Simulation summary

* gas-phase oxidative addition MoCp2 + H2 → MoH2Cp2: PW6B95-D3(BJ)//ωB97X-D3(BJ) (remark: the same calculation in ωB97M-V missed its lab check on transition metals' reaction enthalpies) enthalpy of reaction at 298 K -112.7 kJ/mol
* gas-phase reaction SnCl3(NEtMe) → SnCl3(NHMe) + C2H4: PBE0-D3(BJ) (remark: not checked against measurements) reaction enthalpy at 298 K 95.9 kJ/mol, molar reaction entropy Δ_rS_m at 298 K and 1 bar 174 J/(mol K)